We ran r2SCAN + spin-orbit coupling on electron transport in Cs$_{4}$PbCl$_{6}$ [R$\bar{3}$c, no. 167] (remark: The electrons are so heavy that they may hop rather than move in bands, which the calculation assumes) and found that its highest power factor over relaxation time (300 K) is 2.7 ×10¹⁰ W/(m K² s), its highest power factor over relaxation time (600 K) is 1.8 ×10¹⁰ W/(m K² s) and its highest power factor over relaxation time (900 K) is 1.3 ×10¹⁰ W/(m K² s). When tavorite-type LiCo(SO$_{4}$)F (at 600 K) is calculated with r2SCAN+U, the frequency below which heat is carried in 100 nm grains (50%) is 65 cm-1 and the frequency below which heat is carried in 100 nm grains (90%) is 244 cm-1.